{"formula": "ordered Mg7Cd3Zn7Te0.5Se17.5", "sg": "Cm, monoclinic", "xc": "HSEsol", "calculated band gap with SOC [eV]": 1.75, "density ρ [g/cm³]": 4.58, "energy above the lowest-energy combination of other phases [meV/atom]": 47}
{"formula": "rutile SnO2", "sg": "P4_2/mnm, tetragonal", "xc": "DD-RSH-CAM with spin-orbit coupling", "calculated energy by which the lowest direct gap exceeds the band gap with the DD-RSH-CAM functional [eV]": 0.00}
{"formula": "V16Cd8C11", "sg": "P2/m, monoclinic", "xc": "r2SCAN meta-GGA", "density ρ [g/cm³]": 7.11, "energy above the lowest-energy combination of other phases [meV/atom]": 31, "atomisation energy per atom [eV atom⁻¹]": 5.21, "electronic DOS g(EF) [per eV per atom]": 0.50}
{"formula": "LiAl5Sb5I", "sg": "Pmn2_1, orthorhombic", "xc": "HSEsol", "atomic volume [Å3/atom]": 29.2}